Crystal; System; Functional; Remark; Result
amorphous InGaZnO4 of low density (4.75 g/cm³); "Zn atom (neighbours O at 1.92, 1.97 and 2.01 Å; nearest metal In at 2.77 Å; 5.1 Å from the defect) at an O vacancy (charge +1; the missing O was bonded to 2 In, 1 Ga and 1 Zn; nearest metals Ga at 1.9 Å, Zn at 2.4 Å, In at 2.7 Å, In at 2.8 Å and Zn at 3.4 Å)"; LAK on r2SCAN geometries; "a learned potential made the glass; this form is never the stable one in HSE06"; "Ns↑ − Ns↓ in the atom's PAW sphere 0.057 electrons; p-orbital spin population in the atom's PAW sphere 0.059 electrons; l = 2 spin population in the atom's PAW augmentation sphere 0.006 electrons"
gas-phase reaction between NbCl₅ and atomic H yielding NbCl₄ and HCl by abstraction; -; r2SCAN-D4//ωB97X-D3(BJ); the same calculation in ωB97M-V missed its lab check on activation energies; activation enthalpy at 298 K relative to the separated reactants on the doublet surface -11.8 kJ mol⁻¹
gas-phase reaction TaCl4(NHMe) → TaCl4 + NHMe; -; PBE0-D3(BJ); -; "d(Ta-N) to the leaving ligand in the reactant 1.933 Å; cumulative Wiberg-Mayer bond order of the leaving ligand to the remaining fragment 1.18; relaxed force constant of the dissociating bond 387 N/m; sum of Bader atomic charges over the leaving ligand in the reactant -0.38 e; electronic dissociation energy to unrelaxed fragments 414 kJ mol⁻¹"
amorphous TiO2 with 4.1 OH per nm²; "reaction O-H* + MoCl5 → O-MoCl4* + HCl at a full inhibitor layer of acetylacetone (enol) (bound by Hacac + OH* → C5H7O2* + H2O; 2.0 per nm²), less one molecule per cell,, 1.46 nm² cell, gas at 10 Pa"; transition-state theory on r2SCAN+rVV10; "not checked against measurements; one patch of a glass that a learned potential made; with estimated vibrations"; "log₁₀ of the net reaction rate per surface site (s⁻¹) at 250 °C, side reactions ignored 4.1; log₁₀ of the net reaction rate per surface site (s⁻¹) at 400 °C, side reactions ignored 4.1; log₁₀ of the net reaction rate per surface site (s⁻¹) at 550 °C, side reactions ignored 4.0"
CH₃O* → HCHO* + H* on Co/Si-terminated CoSi₂(110); -; harmonic transition-state theory on RPBE//rev-vdW-DF2; the barrier may be too low, as DFT didn't follow the whole path; "log10(k1/s⁻¹), forward step, T = 200 °C -0.7; log10(k1/s⁻¹), forward step, T = 300 °C 1.4; log10(k1/s⁻¹), forward step, T = 400 °C 3.0; log₁₀(k_−1/s⁻¹), reverse step, per site with θ = 1 for each reacting adsorbate, T = 300 °C 4.4"
hexagonal niobium diboride; -; r2SCAN + SOC; not checked against measurements; "aa component of the squared intraband plasma frequency, (ħω_p,aa)² 72.6 eV²; cc component of the squared intraband plasma frequency, (ħω_p,cc)² 78.5 eV²"
Ga vacancy with added 3 H near the interface of amorphous SiO2 on amorphous InGaZnO4 (model 2); a-InGaZnO₄ side of interface 1, d = 2.4 Å; HISS; "one site in one model; includes a wider rearrangement of the stack; not checked against measurements"; "−ΔE for the capture of 3 free H atoms, with q = +1 before and after capture 11.31 eV; total detachment energy of 3 H to free atoms, Fermi level at midgap of amorphous InGaZnO₄ 12.84 eV"
Al(N(CH₃)₂)2* on Al/Ir-terminated IrAl(110); -; optB88-vdW//rev-vdW-DF2; the same calculation in rev-vdW-DF2 missed its lab check; E_form using solid Al and CH₄, NH₃ and H₂ gases as references 0.15 eV
Zr-for-Mo substitution in a freestanding 2H-phase MoSe₂ monolayer; -; rev-vdW-DF2; "a lower bound, as the guest's own compounds aren't counted; not checked against measurements"; "defect formation energy in the neutral charge state, Mo-rich limit, hcp Zr reference -0.49 eV; defect formation energy in the neutral charge state, Se-rich limit, hcp Zr reference -2.34 eV"
the reaction SiBr4* → SiBr3* + Br* on Si-terminated C54-TiSi2(111); -; rev-vdW-DF2; this method missed its lab check; "barrier height from the adsorbed reactant to the transition state 0.35 eV; Ea,app (from the gas-phase reactant) -0.12 eV"
wurtzite-type GaN substituted with beryllium on 18.8% of the cation sites and compensating nitrogen vacancies on 6.25% of the nitrogen sites; zero stress, one Ga₃₉Be₉N₄₅ SQS supercell, coherent switching path through the planar layered-hexagonal structure; r2SCAN; not checked against measurements; "barrier height for polarization switching 414.5 meV per formula unit; reaction energy of polarization switching, E_final − E_initial, without dopant rearrangement 27.9 meV per formula unit; Psp (half the switching charge along c) 124.9 μC/cm2"
the aqueous cleavage of the Si-N bond of Si(NH2)F2-NH2 (a cluster model of silicon nitride) by water; 3 further explicit waters, in pure water, associative path; PBE0-D3(BJ)/SMD//B3LYP-D4; this method missed its lab check; "Gibbs energy change ΔG for forming the prereaction complex from the separated reactants at 25 °C 17.8 kJ mol⁻¹; relative free energy ΔG of the adduct IM1 at 25 °C (separated reactants taken as zero) 29.4 kJ mol⁻¹; G_rel of intermediate 2 (adduct, 25 °C, reference: reactants at infinite separation) 34.5 kJ mol⁻¹; ΔG(INT3, adduct) vs. separated reactants at 25 °C -33.5 kJ mol⁻¹; G(TS4) − G(separated reactants) for Si-N cleavage at 25 °C -10.9 kJ mol⁻¹; ΔG of the product complex vs. separated reactants (25 °C) -72.8 kJ mol⁻¹"
electron-impact fragmentation of TiH₂ gas into the cation TiH⁺ and the atomic anion H⁻; -; r2SCAN-D4//ωB97X-D3(BJ); not checked against measurements; thermochemical onset at 0 K 8.76 eV
beta-gallium oxide; Cd_{Ga}, Wyckoff letter i, multiplicity 4, bonded to 6 O, mean bond length 2.00 Å; DD-RSH-CAM; "may be too shallow; this method missed its lab check on levels"; "zero-phonon line for electron capture in charge state 0 3.61 eV; lattice reorganization energy λ (e⁻ capture, initial q = 0) 1.37 eV; average phonon energy for electron capture in charge state 0 51 meV; HR factor S, lower limit (e⁻ capture, charge state 0) 26.9; classical nonradiative multiphonon (NMP) barrier for electron capture in charge state 0 0.91 eV; PL peak position for radiative electron capture by the 0 charge state 2.24 eV"
complex of added fluorine and a trivalent silicon center (back-bonded to three C) near the interface in structural model 3 of SiO₂-covered polar-face 4H-SiC; 0.7 Å deep in 4H-SiC, interface 1, Si-face (0001) 4H-SiC/SiO₂; HSE06; one site in one model; "net spin magnetic moment in charge state 0 0.00 μ_B; nearest-neighbour distance of the F atom (F–Si), q = 0 1.6 Å; IAO partial charge on F (charge state 0) -0.54 e"
aqueous cleavage of the B-N bond of B(OH)2-NHB(NH2)2 (a cluster model of boron nitride) by water; associative pathway in pure water, 3 extra explicit H2O; LC-ωPBE-D3(BJ)/SMD//B3LYP-D4; this method missed its lab check; "Gibbs energy change ΔG for forming the prereaction complex from the separated reactants at 25 °C 24.2 kJ mol⁻¹; relative free energy ΔG of the adduct IM1 at 25 °C (separated reactants taken as zero) 60.3 kJ mol⁻¹; free energy at 25 °C of the second activated complex (3 hydrogen transfers) relative to the sum of the individual reactant free energies 81.9 kJ mol⁻¹; G_rel of intermediate 2 (adduct, 25 °C, reference: reactants at infinite separation) 7.6 kJ mol⁻¹; ΔG(separated reactants → B-N cleavage TS3) at 25 °C 25.4 kJ mol⁻¹; ΔG of the product complex vs. separated reactants (25 °C) -5.9 kJ mol⁻¹"
Cu(111) (clean surface); "reaction Hf(NMe2)4 → Hf(NMe2)3* + NMe2* (Hf(NMe2)4 = tetrakis(dimethylamido)hafnium) at a full inhibitor layer of methanethiol (bound by MeSH → CH3S* + ½ H2; 6.1 per nm²), 1.48 nm² periodic slab, gas held at 10 Pa"; transition-state theory on optB88-vdW//r2SCAN+rVV10; "not checked against measurements; a product has no bond to the surface, and might desorb; a surface atom is drawn up, over an unknown barrier; an unconfirmed saddle; other bonds change too; the product can fall back, so it assumes a further step that takes 1 s; with estimated vibrations"; "log₁₀ of the net reaction rate per surface site (s⁻¹) at 150 °C, side reactions ignored -27.1; log₁₀ of the net reaction rate per surface site (s⁻¹) at 250 °C, side reactions ignored -25.5; log₁₀ of the net reaction rate per surface site (s⁻¹) at 350 °C, side reactions ignored -24.3"
perovskite compound GdScO₃; Pnma cell relaxed at zero pressure then held fixed, pseudocubic frame with a ≤ b ≤ c, single-domain state at 0 K; r2SCAN+rVV10 with its own Born charges and ε∞; -; "static dielectric constant along a 26.3; static relative permittivity along the b axis 22.3; static k value in the c direction 22.3"
Sb-substituted SnO₂ (P42/mnm, Sn-site dopant fraction x = 4.17%, N_Sb = 1.1×10²¹ cm⁻³); regularly spaced neutral dopants, constrained to the pristine r2SCAN cell, no SO coupling; HSE06 on r2SCAN geometries; this method missed its lab check; calculated doped-minus-undoped band gap difference using the host-like band edges -0.239 eV
slab model of the orthorhombic Pbcn ZrO₂ (100) surface (free-standing, 6 cation layers); top and bottom surfaces each with 2 H₂O added per 29 Å², Miller indices of the 5.0 × 5.6 × 5.2 Å cell; HSE06 on r2SCAN+rVV10 geometries; "this method missed its lab check; the Pbcn crystal isn't quite a minimum; sensitive to the arrangement of H; the k-mesh can miss a band edge"; average bulk-referenced IP of the two surfaces 6.95 eV
third intermediate in the aqueous cleavage of the Si-N bond of Si(NH2)3-NH2 (a cluster model of silicon nitride) by HF with H3O⁺; "3 further explicit waters, etchant at 1 mol/L, its parts already together, associative path; at this point: adduct"; B3LYP-D4/C-PCM; -; "Si(central)–N(leaving) bond length 1.869 Å; new Si–O bond length 1.633 Å; ∠(new ligand–central atom–leaving group) 112 deg"
adsorbed CNC(CH₃)NC on Ru(0001); -; optB88-vdW//rev-vdW-DF2; the same calculation in rev-vdW-DF2 missed its lab check; formation energy (gas-phase references: CH₄, NH₃, H₂) 4.58 eV
W(110) (clean surface); "MoOF4 adsorbed on a full inhibitor layer of acetylacetone (enol) (bound by Hacac → C5H7O2* + ½ H2; 2.7 per nm²), less one molecule per cell,, surface cell area 1.48 nm²"; r2SCAN+rVV10; -; "minimum O(molecule)–W(surface) distance 1.98 Å; minimum Mo(molecule)–W(surface) distance 2.66 Å; elevation of the precursor's Mo above the highest non-hydrogen atom of the undisturbed layer -1.2 Å; sum of the Bader net atomic charges over the adsorbed molecule -1.93 e"
gaseous IrCl3⁺; doublet, cation of: iridium trichloride; r2SCAN-D4//ωB97X-D3(BJ); a ground state's spin is unsure; electronic energy difference E(quartet) − E(doublet) 0.00 eV